Computed values

[SevenNet-l3i5 (machine-learned potential)] NiV₂Si (No. 123) (remark: without LO-TO splitting): highest Γ-point phonon frequency = 342 cm^-1
[DFT (PBEsol)] Sn₂PtSrSi (No. 107) (remark: without LO-TO splitting): highest Γ-point phonon frequency = 363 cm^-1